a mean-field microkinetic model on optB88-vdW//rev-vdW-DF2 (worse than guessing on published processes) gives thermal ALD of W on W(110) from WO2Cl2, then Zn(C2H5)2 (doses: 10 Pa for 2 s then 100 Pa for 10 s, with 5 s purges) (remark: this model missed its lab check; saturation is unsure, as dense layers rebuild the surface; no growth of W, with solid C favoured; that may be false, as this functional puts deposition too far uphill) a net W deposition per ALD cycle at 100 °C of 0.00 atoms/nm², a net W deposition per ALD cycle at 200 °C of 0.00 atoms/nm² and a net W deposition per ALD cycle at 300 °C of 0.00 atoms/nm².